First-principles data

MACE-MPA-0 (machine-learned potential) run on cubic ZrPt₄Sn (F-43m, #216), lattice parameters set to ZrNi₄Sn values finished: lowest zone-center optical phonon frequency (negative if imaginary) = -114.0 cm^-1
DFT (PBEsol) run on monoclinic BaSr₂NiO₄ (C2/c, #15), pressurized to 7.5 GPa finished: lowest zone-center optical phonon frequency (negative if imaginary) = 83.57 cm^-1
HSE06 hybrid DFT run on tetragonal CdHgZn₂S₄ (I-4, #82) finished: lowest zone-center optical phonon frequency (negative if imaginary) = 51.81 cm^-1
DFT (PBEsol) run on cubic AcSCl (F-43m, #216) finished: lowest zone-center optical phonon frequency (negative if imaginary) = 158.8 cm^-1, mean high-frequency relative permittivity = 4.860, long-wavelength index of refraction (isotropic average) = 2.205, extraordinary minus ordinary refractive index = 0.000
DFT (PBEsol) run on monoclinic Sn₃Ge₅ (Cm, #8), biaxially strained by +3% in the (001) plane finished: lowest zone-center optical phonon frequency (negative if imaginary) = 40.35 cm^-1
PET-OMat-S (machine-learned potential) run on PbGeSiN4 (Imma) finished: lowest zone-center optical phonon frequency (negative if imaginary) = 45.37 cm^-1, average lattice thermal conductivity at 300 K = 5.797 W m⁻¹ K⁻¹, mean phonon thermal conductivity κph at 300 K, excluding phonon-isotope scattering = 5.839 W m⁻¹ K⁻¹
HSE06 hybrid DFT run on YNiZn4 (R3m) finished: lowest zone-center optical phonon frequency (negative if imaginary) = 71.62 cm^-1
HSE06 hybrid DFT run on cubic MgTiZn₂ (Fm-3m, #225) finished: lowest zone-center optical phonon frequency (negative if imaginary) = 141.4 cm^-1
r2SCAN meta-GGA run on tetragonal Mg₃Zn₂Te₅ (I-4m2, #119) (remark: doubtful: two programs disagree under PBEsol) finished: lowest zone-center optical phonon frequency (negative if imaginary) = 35.29 cm^-1, extraordinary minus ordinary refractive index = -0.037
r2SCAN+D3(BJ) run on HfZrS3Te (P3m1), -0.75% biaxial strain in the (0001) plane finished: lowest zone-center optical phonon frequency (negative if imaginary) = 25.24 cm^-1
DFT (PBEsol) run on rhombohedral RbK₂LaBr₆ (R3, #146), lattice parameters set to RbK₂LaI₆ values finished: lowest zone-center optical phonon frequency (negative if imaginary) = 16.39 cm^-1, mean high-frequency relative permittivity = 2.415, long-wavelength index of refraction (isotropic average) = 1.554, extraordinary minus ordinary refractive index = -0.007
DFT-LDA run on trigonal Zr₃SSe₅ (P3m1, #156), pressurized to 4 GPa finished: lowest zone-center optical phonon frequency (negative if imaginary) = 33.47 cm^-1
DFT (PBEsol) run on tetragonal YHfInAl (P4mm, #99) finished: lowest zone-center optical phonon frequency (negative if imaginary) = 90.57 cm^-1
r2SCAN meta-GGA run on rhombohedral InAl₃As₂Sb₂ (R3m, #160), lattice parameters set to InAl₃P₂Sb₂ values finished: lowest zone-center optical phonon frequency (negative if imaginary) = 37.81 cm^-1
PET-OMat-S (machine-learned potential) run on monoclinic Nb₅VMo₂ (C2, #5), -4.5% [100] uniaxial strain finished: lowest zone-center optical phonon frequency (negative if imaginary) = 141.6 cm^-1
PET-MAD-S 1.6 (machine-learned potential) run on MgHgZnSe3 (P3m1), -1% biaxial strain in the (11-20) plane finished: lowest zone-center optical phonon frequency (negative if imaginary) = 29.82 cm^-1